Simulation summary

## Si DB backed by three O atoms near the Si₀.₇₅Ge₀.₂₅(001)/SiO₂ interface, Si₀.₇₅Ge₀.₂₅ strained to Si, 3.6 Å into the amorphous SiO2 from interface 2, total charge 0, reaction: Si-H + H2O → Si-OH + H2
RPBE results
remark: one path at one site in one model; not checked against measurements
IS energy vs. isolated neutral passivated site + H₂O(g): 0.27 eV
transition state (TS) energy with the non-interacting neutral passivated defect and H₂O gas molecule as the reference: 1.67 eV

## near-interface Si dangling bond (back bonds: 2 Si, 1 O) in a HfO₂/SiO₂/Si(001) stack, 0.6 Å into the Si from interface 1, the upper (001) face of Si against SiO2, total charge 0, reaction: Si-Cl + H2O → Si-OH + HCl
RPBE results
remark: one path at one site in one model; the bonds that change differ from those named; not checked against measurements
IS energy vs. isolated neutral passivated site + H₂O(g): 2.52 eV
transition state (TS) energy with the non-interacting neutral passivated defect and H₂O gas molecule as the reference: 3.06 eV
energy of the final configuration relative to an isolated uncharged passivated centre and one H₂O molecule in vacuum: -0.49 eV